tetragonal ZnNi₄Sc₅ in P4/mmm, #123 by r2SCAN meta-GGA → colour CIELAB (L*) 65, colour CIELAB (a*) 3, colour CIELAB (b*) -4, colour CIELAB (C*) 5